DFT results

When Hf$_{2}$W$_{3}$Ti$_{3}$Si$_{8}$ (Pmm2) is calculated with WC, the electronic density of states near the Fermi level (within about 0.4 eV) is 0.533 states/eV per atom.
When a vanadium atom occupying a Re lattice site in WReO$_{6}$ (P4/mmm) (1-in-4 replacement) is calculated with PBE, the electronic density of states near the Fermi level (within about 0.4 eV) is 0.127 states/eV per atom.
We ran revPBE on WSiC$_{2}$ (P$\bar{4}$m2) and found that its electronic density of states near the Fermi level (within about 0.4 eV) is 0.639 states/eV per atom.
When an Al atom occupying a Ge lattice site (site 5 of 5) in Sn$_{3}$Ge$_{5}$CSi$_{3}$ (P3m1) (with 20% aluminum) is calculated with rev-vdW-DF2, the electronic density of states near the Fermi level (within about 0.4 eV) is 0.190 states/eV per atom.
When a P atom occupying a C lattice site in Si$_{3}$CGe$_{2}$ (I$\bar{4}$m2) (1-in-5 replacement) is calculated with r2SCAN, the electronic density of states near the Fermi level (within about 0.4 eV) is 0.127 states/eV per atom.
When a neutral N interstitial defect in B20 nickel monosilicide (32 atoms per supercell) is calculated with PBE, the electronic density of states near the Fermi level (within about 0.4 eV) is 0.340 states/eV per atom.
We ran r2SCAN on a neutral Sb vacancy (next to 3 Al and 1 B) in AlBSb$_{2}$ (R3m) (28 atoms per supercell) and found that its electronic density of states near the Fermi level (within about 0.4 eV) is 0.186 states/eV per atom.
We ran r2SCAN on CaPd2As2 (P4/mmm) and found that its electronic density of states near the Fermi level (within about 0.4 eV) is 0.391 states/eV per atom.
We ran r2SCAN on a neutral Mo vacancy in NbMoCr2Al2C2 (P3m1) (32-atom cell) (remark: doubtful: the average over energy may be far from the value at the Fermi level itself, and can even change the other way) and found that its electronic density of states near the Fermi level (within about 0.4 eV) is 0.533 states/eV per atom.
When lautite (CuAsS) is calculated with PBE+D4, the electronic density of states near the Fermi level (within about 0.4 eV) is 0.103 states/eV per atom.
When BaSrPb$_{6}$ (Fm$\bar{3}$m) is calculated with PBE+D3(BJ), the electronic density of states near the Fermi level (within about 0.4 eV) is 0.423 states/eV per atom, the Voigt–Reuss–Hill shear modulus is 22.63 GPa, the Hill-averaged Young's modulus is 56.49 GPa, the maximum zone-centre vibrational frequency of the computational cell is 125.0 1/cm, the ν$_{VRH}$ is 0.248 and the polycrystalline longitudinal sound velocity is 2.684 km/s.
When a Ni atom occupying a Co lattice site (14-fold site) in Ru$_{2}$Co$_{3}$Si$_{5}$ (P4/mmm) (1-in-12 replacement) is calculated with r2SCAN+rVV10, the electronic density of states near the Fermi level (within about 0.4 eV) is 0.471 states/eV per atom.
We ran PBEsol on a Zr atom occupying a Nb lattice site in C11b niobium disilicide (1-in-9 replacement) and found that its electronic density of states near the Fermi level (within about 0.4 eV) is 0.371 states/eV per atom.
We ran r2SCAN on an ultrathin sheet of TiSSe and found that its electronic density of states near the Fermi level (within about 0.4 eV) is 0.160 states/eV per atom.
When a Zn atom occupying a Ge lattice site (site 1 of 2) in Ag$_{5}$CuGe$_{2}$ (Pmm2) (with 12.5% zinc) is calculated with PBEsol, the electronic density of states near the Fermi level (within about 0.4 eV) is 0.261 states/eV per atom.
When W$_{2}$V$_{2}$S$_{7}$Se (Pm) is calculated with vdW-DF-cx (remark: doubtful), the electronic density of states near the Fermi level (within about 0.4 eV) is 0.447 states/eV per atom.
We ran r2SCAN on Hf$_{2}$TaNbC$_{4}$ (C2/m) and found that its electronic density of states near the Fermi level (within about 0.4 eV) is 0.277 states/eV per atom.
When neutral antisite Zr on the Ti sublattice in ZrTiC$_{2}$ (P4/mmm) (32 atoms per supercell) is calculated with LDA, the electronic density of states near the Fermi level (within about 0.4 eV) is 0.165 states/eV per atom.
We ran PBEsol on a neutral Au vacancy (site 2 of 3) in Au5CuSn6 (P-3m1) (36-atom cell) and found that its electronic density of states near the Fermi level (within about 0.4 eV) is 0.346 states/eV per atom.
When a Sb atom occupying a Sn lattice site (site 3 of 5) in Sn$_{5}$Ge$_{4}$Si (Cm) (1-in-15 replacement) is calculated with r2SCAN, the electronic density of states near the Fermi level (within about 0.4 eV) is 0.134 states/eV per atom.
When MoRu$_{2}$Co (P4/mmm) is calculated with vdW-DF-cx, the electronic density of states near the Fermi level (within about 0.4 eV) is 0.917 states/eV per atom.
When neutral antisite S on the W sublattice (site 1 of 2) in W$_{2}$MoVS$_{8}$ (Pmm2) (24 atoms per supercell) is calculated with PBE+D3(BJ), the electronic density of states near the Fermi level (within about 0.4 eV) is 0.387 states/eV per atom.
When a Sn atom occupying an Al lattice site (site 3 of 7) in TaNbAl$_{6}$ (C2/m) (with 8.33% tin) is calculated with r2SCAN, the electronic density of states near the Fermi level (within about 0.4 eV) is 0.214 states/eV per atom.
When LaRh$_{3}$B$_{2}$ (P6/mmm) is calculated with PBEsol, the electronic density of states near the Fermi level (within about 0.4 eV) is 0.449 states/eV per atom.